compound & case & functional & remark & Fermi level above the amorphous In$_{2}$O$_{3}$ VBM at which charge states +1 and 0 have equal formation energy [eV] & Fermi level above the amorphous In$_{2}$O$_{3}$ VBM at which charge states +1 and -1 have equal formation energy [eV] \\
\hline
interstitial-type H defect near the boundary of non-crystalline HfO$_{2}$ on non-crystalline In$_{2}$O$_{3}$ & 0.5 Å into the amorphous HfO2 from interface 2, bonded to 1 O at charge +1, bonded to 2 In at charge -1 & r2SCAN & one site in one model; one charge is only metastable; its depth differs with its charge; the same calculation in HSE06 missed its lab check & 4.47 & 2.62 \\